Simulation summary

When the (11-20) facet of CoCuAl₃ (No. 156) (slab thickness = 8.1 Å) is calculated with LDA (remark: doubtful: it includes the strain energy of another functional's geometry), the surface energy γ is 1.86 J m⁻².
We ran PBE on the (100) facet of zirconium titanate (No. 4) (slab thickness = 9.9 Å) and found that its surface energy γ is 1.12 J m⁻².
When the (001) facet of TiGeSi (No. 15) (slab thickness = 6.5 Å) is calculated with PBEsol, the surface energy γ is 1.93 J m⁻².
We ran PBE on the (110) facet of zinc-blende copper(I) chloride (slab thickness = 7.7 Å) (remark: doubtful: the cells may differ in a second way, such as a distortion that only some of them made, so their differences needn't come from the stated change) and found that its surface energy γ is -0.03 J m⁻².